DFT results

| formula | symmetry | system | theory | result | experimental value |
|---|---|---|---|---|---|
| GdPdHg | P-62m, No. 189 | - | r2SCAN | volume per atom 21.8 Å³/atom | - |
| LiTi3C2 | P63/mmc | no spin | r2SCAN | shear modulus 43 GPa; tensile modulus 110 GPa | - |
| LaMoN3 | Pna2_1, No. 33 | - | r2SCAN | magnetization M 0.00 μ_B/atom | - |
| Na2Ga2As2O | P-6m2, No. 187 | - | r2SCAN | ΔE_f -0.95 eV/atom | - |
| CsMnGaF6 | Imma, No. 74 | - | r2SCAN+U | mass density 4.26 g/cm^3; energy relative to competing phases 7 meV/atom | - |
| Sc3Pb | Pm-3m, No. 221 | - | r2SCAN | shear modulus 42 GPa; tensile modulus 104 GPa | - |
| InAlCl4 | Pnma, No. 62 | - | r2SCAN+rVV10 | mass density 2.78 g/cm^3; energy relative to competing phases -34 meV/atom; cohesive energy 3.55 eV/atom | - |
| V2Ni3Si | P6_3/mmc, No. 194 | without spin polarization | r2SCAN | compression modulus 235 GPa | - |
| Mn2VO4 | I4_1/amd, No. 141 | - | r2SCAN+U | maximum local magnetic moment 4.17 Bohr magnetons; magnetization 0.00 T; energetic preference for ferromagnetism over the lowest-lying alternative ordering -19 meV per magnetic atom | - |
| ScMoF6 | P4/mbm, No. 127 | - | PBE | mass density 3.14 g/cm^3; energy relative to competing phases 7 meV/atom; cohesive energy 5.27 eV/atom | - |
| Ta3B4C | P63/mmc | - | r2SCAN | volume per atom 9.6 Å³/atom | - |
| selenium(I) bromide | R-3, No. 148 | - | HSE06 | calculated minimum direct energy gap 2.19 eV | - |
| Mn2TiO2F4 | P4_2nm, No. 102 | - | a study of an altermagnet's splitting in HSE06 (with r2SCAN+U's k-mesh correction) | HSE06 mean altermagnetic band splitting 0.058 eV | - |
| BaFeO3 | R3m | - | r2SCAN | mass density 6.16 g/cm^3; energy relative to competing phases -69 meV/atom; cohesive energy 5.31 eV/atom | BaFeO3 (perovskite type): density 6.303 g/cm³ (X-ray cell volume) |
| Zr3Pt4Sb4 | P-43m, No. 215 | - | r2SCAN | magnetization M 0.00 μ_B/atom | - |
| barium zinc oxide | C2/c, No. 15 | without spin polarization | r2SCAN+U | calculated minimum direct energy gap 2.58 eV | - |